Simulation summary

When the reaction cyclo[CCHCHCHCH]* → cyclo[CCCHCHCH]* + H* on Mo/Si-terminated tetragonal MoSi2(110) is calculated with optB88-vdW//rev-vdW-DF2 (remark: the same calculation in rev-vdW-DF2 missed its lab check), the activation energy (Ea) relative to the adsorbed reactant state is 0.55 eV.
We ran r2SCAN on H_i–H_i in cubic boron arsenide in F-43m, No. 216 (defect charge 0, point group C3v) (remark: the cell may be too small) and found that its length of the H–As bond at the defect center in a supercell of 64 lattice sites with single-k-point sampling is 1.503 Å, its shortest H–B bond length at the defect (64-site supercell, single k-point) is 1.179 Å and its total spin magnetic moment is 0 μ_B.
We ran rev-vdW-DF2 on the reaction TiNF2* → TiF2* + N* on N/Ti-terminated TiN(100) and found that its d(Ti–N) at the transition state for the bond being cleaved is 2.74 Å, its magnitude of the imaginary frequency at the transition state in the rigid-slab approximation is 100 cm^-1, its transition-state net Bader charge of the adsorbate is -0.76 e and its zero-point energy correction to the forward activation energy is -0.04 eV.
When the gas-phase ion-pair formation e⁻ + InMe3(NH3) → InMe3⁻ + NH3⁺ + e⁻ is calculated with CCSD(T)//ωB97X-D3(BJ) (remark: not checked against measurements), the 0 K thermochemical limit for the reaction is 10.51 eV.
We ran r2SCAN+rVV10 on N2O adsorbate on a distorted, bare cubic TaN(100) slab (non-dissociative adsorption, θ = 0.65 nm⁻²) (remark: the thin slab distorts; the surface is metastable, as it has a lower form; at best metastable, as a reacted form is lower in r2SCAN+rVV10) and found that its adsorption-induced deformation energy of the surface is 2.75 eV, its adsorbate deformation energy is 5.13 eV, its adsorbate-surface interaction energy E_int at the adsorbed geometry is -9.87 eV, its ΔEc,nl on adsorption (nonlocal dispersion term) is -0.19 eV, its ΔZPE of adsorption is -0.04 eV and its largest harmonic wavenumber of the adsorbed species is 941 cm^-1.
When copper (Cu) in Fm-3m, No. 225 (under [110] uniaxial compressive stress) is calculated with r2SCAN (remark: past the first instability in r2SCAN), the change in volume when compressed to 20% strain is -9.9 %, the change in volume when compressed to 22% strain is -11.2 %, the change in volume when compressed to 24% strain is -12.3 %, the change in volume when compressed to 26% strain is -13.6 %, the change in volume when compressed to 28% strain is -14.7 % and the change in volume when compressed to 30% strain is -15.9 %.
When interstitial hydrogen in amorphous gallium zinc oxide (Ga:Zn = 5:1) (site average) is calculated with DD-PBE0 (remark: a learned potential made the glass; not checked against measurements; leaves out levels buried in the valence band, so may be too shallow; some of its traps are shallow in r2SCAN, and may ionise in a larger cell), the filled Kohn-Sham defect level relative to the conduction band minimum (charge -1, as a hydroxyl beside two trapped electrons) is -3.15 eV.
We ran PBEsol with a finer k-mesh on r2SCAN+rVV10 geometries on a RuAl(001)/PbTiO3(001)/RuAl(001) capacitor (P4mm film, Ru-terminated electrodes) under short-circuit boundary conditions (ferroelectric thickness 17 cation layers, PbO terminal planes, CsCl-structure RuAl contacts strained to match the film, ideally abrupt interfaces, one domain) (remark: the same calculation in r2SCAN+rVV10 missed its lab check; the electrode is strained by up to 8.0%; includes any change in the interface's bonding) and found that its change in electron Schottky barrier height on polarization reversal (P away from minus toward the electrode) is -0.15 eV.
When the etch step (*Si)2SiCl2 + F2(g) → (*Si)SiCl2F + *SiF (F2 breaking the Si-Si back bond; once the site has reacted with 1 Cl2) on (111) surface of silicon with one Cl atop every top-layer Si atom (1.15 nm² surface cell) is calculated with rev-vdW-DF2//r2SCAN+rVV10 (remark: r2SCAN+rVV10 missed its lab check on barriers; a lower path may exist; a structure isn't fully relaxed; an adsorbed atom starts beneath the surface; includes the strain of a crowded layer; other bonds change too), the backward reaction barrier is 7.48 eV.
We ran ωB97M(2)//PBE0-D3(BJ) on the gas-phase reaction BF3 + NH3 → BF2(NH2) + HF (remark: not checked against measurements; the barrier from the reactants' complex may be much higher) and found that its single-step enthalpy of the transition state relative to separated reactants at 298 K is 63.1 kJ mol⁻¹.
When the band of the symmetric C-H stretch of CH3 bonded to O (3 modes per cell) at the reacting site after the step N-H* + Hf(OMe)4 → N-Hf(OMe)3* + MeOH on β-Si3N4(0001) with NH2 and NH coverages of 6.0 and 6.0 nm⁻² (cell area 1.5 nm²) is calculated with PBEsol (remark: such values missed their lab check in r2SCAN+rVV10; the product may have lower forms), the mean harmonic wavenumber weighted by IR intensity is 2853 cm^-1.
We ran optB88-vdW//rev-vdW-DF2 on Pd3B in Pnma (remark: not checked against measurements; counts from a falsely ferromagnetic state of an element) and found that its ΔEf is -0.23 eV atom⁻¹.
When the point defect C_i in monoclinic gallium oxide (total spin moment of 0 μB in the 0 charge state and 1 μB in the -1 charge state, with a metastable structure in the 0 charge state) is calculated with DD-r2SCAN (remark: a lower electronic state was found; one vibration describes it poorly; the host also self-traps holes; such values missed their lab check), the emission bandwidth at 0 K for hole capture by a center of charge -1 is 0.53 eV.
We ran r2SCAN on Bi segregated at the Σ9 (221)[1-10] symmetric tilt grain boundary in fcc Al (1 solute atom per 0.96 nm²) (remark: only its sign was checked against measurements) and found that its ΔW_sep per solute atom (Rice-Wang), as-cleaved solute site, negative for embrittlement is -1.44 eV and its areal change in separation energy caused by the solute, with no solute rearrangement to other sites on the fracture surface is -0.24 J/m^2.
We ran PBEsol ΔSCF on r2SCAN+rVV10 geometries on a C atom (in C8H25N4Sn; bonded to 3 H and N; one of 8 alike) of reacted Sn(NMe2)4 (turned into C8H25N4Sn (with H from the slab, on Hf and O)) on a-HfO2 functionalized with OH at 6.7 groups/nm² (adsorption density 0.84 nm⁻²) (remark: its lab check passed, but had no case like this; one small patch, and a learned potential made the glass; other products may be lower) and found that its C 1s core-level binding energy (CLBE, from the surface's pre-adsorption vacuum level, aligned to one measured peak) is 290.32 eV.
When an O atom (neighbours Ga at 1.80 Å (which has 3 O), Ga at 1.86 Å (4 O), Zn at 2.01 Å (4 O); 2.18 Å from the defect) at an O vacancy (charge +2; the missing O was bonded to 1 In, 1 Ga and 1 Zn; nearest metals Zn at 1.9 Å, In at 2.2 Å, Ga at 2.5 Å, Ga at 3.2 Å and Ga at 3.3 Å) in InGaZnO4 in a low-density amorphous state at 4.75 g/cm³ (broadening = 1 eV, energy calibrated to expt. ZnO peak) is calculated with r2SCAN with a full core hole (remark: not checked against measurements; a learned potential made the glass), the O K-edge XAS peak cross-section (1st of 3 peaks) is 1.24 Mb, the O K-edge XANES peak height (absolute cross section, 2nd of 3 peaks) is 0.93 Mb and the photoabsorption cross-section σ at the 3rd of 3 O K-edge peaks is 0.70 Mb.